Q: What does HSE06 ΔSCF on r2SCAN+rVV10 geometries give for a surface In atom (bonded to 3 O; 1.3 Å below the adsorbate-free surface's top heavy atom) beside reacted Si2H6 (split into H3OSi (with O from the slab, with no bond to the surface) and SiH3 (on O)) on bare a-InGaZnO<sub>4</sub> surface (adsorbate coverage of 0.86 per nm²) (remark: its lab check passed, but had no case like this; one small patch, and a learned potential made the glass; its calibration, in a metal, may not carry over; other products may be lower)?
A: The In 3d5/2 XPS binding energy referred to the vacuum level of the surface before adsorption and calibrated to a single measured peak is 450.15 eV.